Simulation summary

## antipolar orthorhombic (Pbca) HfO2 with Mo on 12.5% of the cation sites and compensating vacancies on 6.25% of the cation sites, stress-free, one quasi-random Hf26Mo4O64 cell
r²SCAN+rVV10 results
mean q$_B$(Mo): 2.82 e
mean q$_B$(Hf): 2.73 e
mean q$_B$(O): -1.28 e

## CMo (space group P-6m2)
r²SCAN results
average Bader atomic charge, Mo: 1.34 e
average Bader atomic charge, C: -1.34 e